crystal, symmetry, theory, remark, heat of formation [eV atom⁻¹], lab value
In4 N1 Sb3, "P-43m, #215", DFT (PBEsol), -, 0.13, -
Rb4ICl3, Pm-3m, DFT (PBEsol), -, -1.85, -
vanadium niobium nitride VNb2N3, "P-6m2, #187", DFT (PBE), -, -1.12, -
anatase TiO2, I41/amd, DFT-LDA, doubtful: it includes the strain energy of another functional's geometry, -3.43, "formation enthalpy -938.7 kJ/mol (anatase, 298.15 K)"